According to r2SCAN meta-GGA, Cs2TaClF6 (space group C2/m) has an effective electron mass in the b direction of 50 m₀.
At the r2SCAN meta-GGA level, HfNi₂Pt (space group Cmcm) shows a Ni quadrupolar coupling constant C_Q (absolute value) of 11.6 MHz and a max. NQR freq. (Ni) of 6.24 MHz.
At the r²SCAN+rVV10 shifted to the HSE06 gap level, Sb₂TeS₂ (space group R3m) shows a calculated offset of the absorption onset above the band gap of 0.01 eV, an optical absorption edge at 10 μm⁻¹ (direct transitions only) of 1.34 eV, an optical absorption coefficient for vertical transitions at a wavelength of 589 nm of 53 per μm and an ideal PCE at 0.5 μm absorber thickness (direct transitions only) of 31.7 %.
According to r2SCAN meta-GGA, YAl (space group Pbcm) has an average QTAIM charge of Y of 1.35 e and an average QTAIM charge of Al of -1.35 e.
According to r²SCAN+U+rVV10, CsCd₂MnI₈ (space group P1̄) has a μ_0M_s of 0.095 T.
At the r²SCAN+rVV10 level, CsBi₂Cl₇ (space group Cmmm) shows an E_form of -1.46 eV per atom.
According to r²SCAN+rVV10, Rb₃KCu₂Sb₂ (space group Pm) has an average QTAIM charge of Rb of 0.72 e, an average QTAIM charge of K of 0.75 e, an average QTAIM charge of Cu of -0.26 e and an average QTAIM charge of Sb of -1.19 e.
According to r2SCAN meta-GGA, KNa(O₂)₃ (space group P1̄) has an E_form of -0.66 eV per atom.